We ran PET-MAD-S 1.6+D3(BJ) (machine-learned potential) on Zr2N2AtI in C2/c and found that its mean atomic volume is 24.7 A^3/atom.
We ran MS1 on InGa3N2As2 in Cmm2 and found that its electronic DOS in a window of about ±0.4 eV centered on the Fermi energy is 0.118 states/eV per atom.
When the pyroxene CaZnGe2O6 (001) surface (thickness t = 10.5 Å) is calculated with LDA (remark: doubtful: it includes the strain energy of another functional's geometry), the surface energy per unit area is 1.08 J m-2.
We ran MVS on a (001)-oriented film of BaCaSn (~10 Å thick) and found that its E_vac − E_CBM is 1.58 eV.
We ran LDA on the NiGe4 (001) surface in P4/nbm (thickness t = 10.4 Å) and found that its electronic DOS in a window of about ±0.2 eV centered on the Fermi energy is 0.370 states/eV per atom.
We ran GGA-PBEsol on ZrGaAl2 in P4/mmm and found that its electronic DOS in a window of about ±0.4 eV centered on the Fermi energy is 0.442 states/eV per atom.
We ran r²SCAN on the BaZnAl3 (100) surface in I-4m2 (thickness t = 11.2 Å) and found that its electronic DOS in a window of about ±0.2 eV centered on the Fermi energy is 0.471 states/eV per atom.
When a 2D slab of SnSSe in C2/c (1 ML) is calculated with HISS, the ionization potential (IP) is 7.17 eV.